First-principles data

amorphous InGaZnO4 (cooled at 270 K/ps), Zn atom (bonded to 4 O and 1 H; to 4 O without the defect; 1.97 Å from the defect) at interstitial H (charge -1; as H on metal; nearest metals Ga at 1.8 Å, Zn at 1.8 Å, Zn at 2.0 Å, Ga at 2.7 Å and In at 3.5 Å) by r2SCAN (remark: such values missed their lab check; a learned potential made the glass; usually not the lowest form at this charge) -> quadrupole coupling C_Q of ⁶⁷Zn 7.6 MHz, field-gradient asymmetry η 0.34